First-principles data

We ran r2SCAN meta-GGA on dilute-limit Si incorporation in AlB2-type MgB2 and found that its E_sol(Si_Mg) is 1.66 eV, its E_sol(Si_Mg) at the solubility limit is 1.84 eV, its relaxation volume of Si on the Mg site is -4.5 Å^3 and its binding energy E_bind of the Si–vacancy pair (Si on the Mg sublattice) is 0.08 eV.